{"compound": "AgLaO8Se2", "space_group": "P-3m1, No. 164", "method": "r²SCAN shifted to the HSE06 gap", "index of refraction at 589 nm for light polarized perpendicular to the c-axis": 1.73, "refractive index along the c axis at 589 nm": 1.79}
{"compound": "INpSe", "space_group": "Pmmn, No. 59", "method": "r²SCAN+rVV10 shifted to the HSE06 gap", "na(589 nm)": 2.95, "refractive index at 589 nm for light polarized along b": 2.67, "refractive index along the c axis at 589 nm": 2.35}
{"compound": "La7ReCl12 (lanthanum rhenium chloride)", "space_group": "R-3, No. 148", "method": "r²SCAN+rVV10 shifted to the HSE06 gap", "index of refraction at 589 nm for light polarized perpendicular to the c-axis": 2.56, "refractive index along the c axis at 589 nm": 2.23}
{"compound": "CuGe2K4O7", "space_group": "P-1, No. 2", "method": "r²SCAN shifted to the HSE06 gap", "n (λ = 589 nm, E at 29° to c)": 1.57, "refractive index at 589 nm in a direction 20° from the a axis": 1.59, "refractive index at 589 nm in a direction 42° from the b axis": 1.67}
{"compound": "B6O18ScSr6Y", "space_group": "R-3, No. 148", "method": "r²SCAN shifted to the HSE06 gap", "index of refraction at 589 nm for light polarized perpendicular to the c-axis": 1.73, "refractive index along the c axis at 589 nm": 1.74}
{"compound": "F2K3NaO6P2", "space_group": "P-3m1, No. 164", "method": "r²SCAN shifted to the HSE06 gap", "index of refraction at 589 nm for light polarized perpendicular to the c-axis": 1.51, "refractive index along the c axis at 589 nm": 1.49}
{"compound": "lithium tantalate (LiTaO3)", "space_group": "C2/m, No. 12", "method": "r²SCAN shifted to the HSE06 gap", "n (λ = 589 nm, E at 19° to c)": 1.94, "refractive index at 589 nm for light polarized along b": 2.00, "refractive index at 589 nm in a direction 20° from the a axis": 2.03, "experimental value": "LiTaO3 (R3c): refractive index 2.242 (single crystal, at 450 nm, in the basal plane, 298 K)"}
{"compound": "CsDyMnCl6 (cesium dysprosium manganese chloride)", "space_group": "P312, No. 149", "method": "r²SCAN+U+rVV10 shifted to the HSE06 gap", "index of refraction at 589 nm for light polarized perpendicular to the c-axis": 1.67, "refractive index along the c axis at 589 nm": 1.66}